First-principles data

formula	space group	case	functional	Bader charge of As (mean over 2 atoms 2.9 Å from the defect's centre) [e]	Bader charge of As (one atom 3.1 Å from the defect's centre) [e]	Bader charge of Ga (one atom 3.1 Å from the defect's centre) [e]	Bader charge of In (mean over 2 atoms 3.2 Å from the defect's centre) [e]	Bader charge of As (mean over 2 atoms 4.1 Å from the defect's centre) [e]	Bader charge of In (mean over 2 atoms 4.2 Å from the defect's centre) [e]
CuAu-I ordered InGaAs2	P-4m2	S on As's site next to a vacancy of Ga, In and Ga in alternate (001) planes (the real alloy is mostly random), charge -2	r2SCAN	-0.53	-0.53	0.79	0.81	-0.70	0.67